{"compound": "RbGeAs", "space_group": "P3m1", "method": "PBEsol+D3", "VRH shear modulus G [GPa]": 20.30, "E_VRH [GPa]": 51.19, "elastic modulus C11 [GPa]": 72.14, "elastic modulus C12 [GPa]": 19.75, "elastic modulus C13 [GPa]": 21.41}
{"compound": "WTi2TaC4", "space_group": "R3m", "method": "PBEsol", "remark": "without LO-TO splitting", "maximum zone-center phonon frequency (no LO-TO splitting) [1/cm]": 711}